Calculated properties

CuInGaTe4 in P222 by HSE06 (remark: doubtful: it includes the strain energy of another functional's geometry) -> alloy formation enthalpy from the P-42m parent compounds CuGa2Te4 and CuIn2Te4 4.467 meV atom⁻¹
Cu2InGa3Te8 in F222 by mBEEF (remark: doubtful: it includes the strain energy of another functional's geometry) -> alloy formation enthalpy from the P-42m parent compounds CuGa2Te4 and CuIn2Te4 5.094 meV atom⁻¹